Simulation summary

crystal	symmetry	case	method	remark	result
MgHgZn2S4	I-42m	(103) surface	r²SCAN+rVV10	-	surface formation energy 0.74 J m-2
Zn4Te3S	No. 31	-	r2SCAN meta-GGA	-	calculated Eg (direct) 1.85 eV; calculated Eg^SOC 1.67 eV
CaVO2	I41/amd	-	r²SCAN+U with the gap of HSE06, with independent particles	-	thin-film extinction coefficient (k) at λ = 365 nm 0.00; film n at 365 nm 2.20
CdGaAsS	Pmn21	-	DD-r²SCANH with spin-orbit coupling	-	calculated band gap Eg 1.68 eV
chalcopyrite BeSnAs2	No. 122	-	r²SCAN+rVV10	-	ΔEf -0.25 eV per atom
BiTeS3	No. 11	(001) slab	r²SCAN+rVV10	perhaps lowered by a distortion	surface formation energy 0.10 J m-2
ThRe2Si2	No. 74	-	r2SCAN meta-GGA	-	electron-phonon resistivity at 300 K 57.4 μΩ-cm
BiZr4Te3	No. 59	-	r2SCAN meta-GGA	-	r2SCAN plasma frequency 2.35 eV; r2SCAN resistivity of a square wire of width 8 nm at 300 K 72.2 μΩ-cm; electrical resistivity due to phonon scattering at 77 K, calculated with Ziman's formula and the r2SCAN functional 10.62 μΩ-cm; electron transport lifetime τtr at 300 K (Drude model, r2SCAN) 14.5 fs; r2SCAN relative temperature coefficient of the electron-phonon resistivity, d(ln ρ)/dT, at 300 K 0.356 % per K; resistivity ratio of the least conductive to the most conductive direction at the r2SCAN level 3.26
CdAlSbTe	No. 31	-	r2SCAN meta-GGA	-	modulus of elasticity in shear 22 GPa; Young modulus 56 GPa
trirutile-type magnesium bismuthate	-	-	Boltzmann equation in r²SCAN	-	wave-like tunneling fraction of the lattice thermal conductivity at 300 K from the Boltzmann transport equation with r2SCAN 1.83 %; ratio of maximum to minimum directional lattice thermal conductivity at 300 K from the Boltzmann transport equation with the r2SCAN functional 1.04; smallest principal value of the lattice thermal conductivity tensor at 300 K from the Boltzmann transport equation with r²SCAN 13.29 W/m-K; r2SCAN BTE mode-averaged phonon linewidth normalized by frequency at 300 K 1.21 %; mean phonon thermal conductivity at 300 K calculated with the r2SCAN functional 13.5 W/m-K
NdCu3Fe4O12	Im-3	gap: HSE06, wavelength: 589, thickness: 50	r²SCAN+U with independent particles and HSE06's gap	-	polarization anisotropy of the absorption onset 0.00 eV; α at λ = 589 nm 2.95 per μm; maximum theoretical power conversion efficiency (PCE) of a solar absorber layer 50 nm thick 18.2 %; IPA optical dielectric constant 8.06
YbPb	No. 123	-	r2SCAN meta-GGA	-	calculated band gap Eg 0.00 eV
Gd3YO6	No. 206	-	r2SCAN meta-GGA	-	calculated band gap Eg 4.11 eV
BaCuScS3	Cmcm	-	r²SCAN+rVV10	-	B0 68 GPa
Hf3SnO8	P1	-	a calculation of effective masses (r²SCAN on HSE06's structure, without spin-orbit coupling)	-	energy separation between the CBM and the opposite-spin conduction band edge 0.00 eV; CB to CB+1 separation ΔE at the CBM k-point 1.03 eV; minimum energy spacing between the highest and second-highest valence bands near the band edge 0.06 eV; mh* along the lightest direction 1.44 m0; hole effective mass in the heaviest direction 21.72 m0; depth of the highest opposite-spin valence state below the valence band maximum 0.00 eV
L12 YPt3	-	-	the Boltzmann equation for a metal (r²SCAN, scaled by Ziman's formula, with PBEsol's spin-orbit correction)	-	r2SCAN Ziman electron-phonon resistivity at 77 K, SOC-corrected where applicable 3.48 μΩ-cm
Mg2CoH5	P4/nmm	-	r2SCAN meta-GGA	-	average volume per atom 8.0 Å3/atom
MgPtF6	No. 225	-	r2SCAN meta-GGA	-	ΔEf -2.38 eV per atom
PbHfS3	No. 62	wavelength: 355, thickness: 2000, diameter: 80, bias: 5, gap: HSE06, bands: hse06	a photodiode's simulation (drift-diffusion, with HSE06's gap and carriers and r²SCAN's spectrum)	-	photodiode 3 dB bandwidth 1.40 GHz; QE at 355 nm 100 %; product of 3 dB bandwidth and QE 1.40 GHz; J_sat 179.8 A/cm²
In7GeIrO8	No. 216	-	DD-RSH-CAM with spin-orbit coupling	-	calculated DD-RSH-CAM minimum direct gap minus fundamental gap 0.07 eV
Mg2Sn2AsP3	No. 5	-	r2SCAN meta-GGA	-	electronic part of the relative permittivity at the r²SCAN level 8.45
Ra3Mo2O9	No. 167	-	r2SCAN meta-GGA	-	average volume per atom 15.7 Å3/atom
KAlTe2	I4/mcm	-	HSE06 hybrid DFT	-	calculated Eg (direct) 2.57 eV
La4Ti3O12	No. 148	-	DD-RSH-CAM with spin-orbit coupling	-	calculated DD-RSH-CAM minimum direct gap minus fundamental gap 0.00 eV
L21 Fe2TiSn	-	-	r2SCAN meta-GGA	-	B0 132 GPa
PrPdGa	No. 62	-	r2SCAN meta-GGA	-	average volume per atom 21.2 Å3/atom
(CH7N4)2(C3H2N8)	No. 4	-	an optimally tuned hybrid	-	calculated band gap Eg 8.35 eV
Cr2Ta2O11	No. 166	-	r2SCAN meta-GGA	-	average volume per atom 14.7 Å3/atom
SmRhSn	P-62m	(10-10) surface	r2SCAN meta-GGA	-	surface formation energy 1.32 J m-2
Mg3ZnO4	No. 8	-	r²SCAN+rVV10	-	modulus of elasticity in shear 46 GPa; Young modulus 124 GPa
1T-silicon(IV) sulfide	No. 164	-	HSE06 hybrid DFT	-	calculated band gap Eg 2.25 eV
CaHf15O31	No. 1	-	HSE06 hybrid DFT	-	calculated band gap Eg 4.90 eV